Formula  Space group  Case  Method  Theoretical E_g [eV]
Fr6H2Br3F  Cm  -  DD-r2SCANH+SOC  5.02
monoclinic Y3CoTe  P2_1/m  -  HSE12s  0.00
monoclinic VMo4(010) slab  C2/m  8.7 Å thick film  HSE  0.00
cubic IrAsTe  P2_13  -  vdW-DF2  0.70
tetragonal DyNiSb2  P4/nmm  -  PBEsol+SOC  0.00
RbLi2Br3  Immm  -  DFT-LDA  3.87
monoclinic K2PbGe2Se4  C2/m  -  HSE  1.23
Ru2Co3  -  (001) surface slab, roughly 13 Å in thickness, a {110} face of the cubic parent, outermost ruthenium substituted with palladium  HSE  0.00